Within r2SCAN meta-GGA, Au2Ho6Ir [#189] is found to have a volume per atom of 25 A^3/atom. Within r2SCAN meta-GGA, Ga3In2P3S3 [#25] is found to have a volume per atom of 23 A^3/atom. Within r2SCAN+rVV10, La2Ru [#166] is found to have a volume per atom of 30 A^3/atom. Within r2SCAN meta-GGA, BiO2Rb [#166] is found to have a volume per atom of 19 A^3/atom.